First-principles data

Compound & Case & Theory & Remark & ΔE$_{ads}$, reactive, from the gas phase (exothermic < 0) [eV] \\
\hline
F$_{2}$ precursor or reactant on an unpassivated β-Ga$_{2}$O$_{3}$(010) surface & coverage 0.73 per nm², reacted: split into 2 × F (on Ga), 1 F-F bond opened & rev-vdW-DF2//r2SCAN+rVV10 & not checked against measurements; its spin isn't that in which it was relaxed; the program warned about an electronic state; the gap nearly closes, so it's sensitive to the cell and method; the surface is metastable, as it has a lower form & -5.67 \\
Si(100)-(2×1) with one OH and one H on each dimer (OH all on the same side of the row) and adsorbed BCl$_{3}$ & coverage 0.85 per nm², reacted: split into BOHCl2 (with OH from the surface, unbound) and Cl (on Si), 1 B-Cl bond opened & RPBE-D3//r2SCAN+rVV10 & not checked against measurements; other products may be lower & -1.25 \\
EtCOOH adsorbed on bare NiSi(010), in the setting Pnma, whose b is the shortest axis & coverage 0.89 per nm², reacted: split into C3H5O (on Ni and Si) and OH (on Si), 1 C-O bond opened & vdW-DF2 & not checked against measurements; the thin slab distorts; the surface is metastable, as it has a lower form; other products may be lower & -2.22 \\
adsorbed CO$_{2}$ on a hydroxylated wurtzite ZnO(10$\bar{1}$0) slab with 3.0 terminal OH, 3.0 bridging OH and 3.0 H$_{2}$O per square nanometre & coverage 0.75 per nm², reacted: CHO3 (with OH from the surface, on Zn) & ωB97M-V//r2SCAN+rVV10 & not checked against measurements; other products may be lower & -0.59 \\